K2LiMoCl6 (R3) by r2SCAN+U+rVV10 (remark: the magnetic order is undecided) -> largest atomic magnetic moment 2.12 Bohr magnetons, saturation magnetization 0.05 T, energetic preference for ferromagnetism over the lowest-lying alternative ordering -49 meV per magnetic atom
AlHg4Br4 (No. 2) by r2SCAN+D4 -> mean atomic volume 31.1 A^3/atom
CdAgLaSb2 (No. 156) by hybrid DFT (HSE06) -> calculated E_g^dir 1.01 eV
Fe2Sr2NaO6 (No. 139) by DFT (r2SCAN) (remark: the magnetic order is undecided) -> net spin moment 0.00 μ_B/atom